Calculated properties

## amorphous SiO2 with 4.1 OH per nm², band of the bend of OH bonded to Si (mixed with the Si-O stretch of OH bonded to Si; motion of the slab's own bonds; one mode per cell) at the reacting site before the step O-H* + SiMe3(OEt) → O-SiMe3* + EtOH, 1.5 nm² cell
r2SCAN+rVV10 results
remark: not checked against measurements; one small patch, and a learned potential made the glass; less sure, as it couples to atoms that were held
surface-normal component of the infrared intensity per cell: 69 km/mol